Computed values

When the (001) surface of VMo in P4/nmm (12.2 Å film) is calculated with r²SCAN+D3(BJ)+SOC (remark: doubtful: the cells may differ in a second way, such as a distortion that only some of them made, so their differences needn't come from the stated change), the electronic density of states near the Fermi level (within about 0.2 eV) is 1.225 states/eV per atom.

We ran r2SCAN on a neutral carbon-site vacancy (site 1 of 5) in TiHf$_{6}$C$_{5}$N$_{2}$ in Cm, no. 8 (periodic cell with 42 atoms) (remark: doubtful: the average over energy may be far from the value at the Fermi level itself, and can even change the other way) and found that its electronic density of states near the Fermi level (within about 0.4 eV) is 0.188 states/eV per atom.

When neutral scandium on the bismuth site in BiScO$_{3}$ in P$\bar{1}$, no. 2 (periodic cell with 30 atoms) is calculated with r2SCAN, the imaginary refractive index (589 nm) is 0.000.

We ran r2SCAN on a neutral zinc-site vacancy (site 4 of 4) in Zn$_{4}$Hg$_{3}$CdS$_{8}$ in P3m1, no. 156 (periodic cell with 48 atoms) (remark: doubtful: the moment doesn't fit the electron count, so bands are partly filled on this k-mesh) and found that its total spin magnetic moment of the cell is 0.750 μ_B and its largest single-site spin moment (m$_{max}$) is 0.121 μ_B.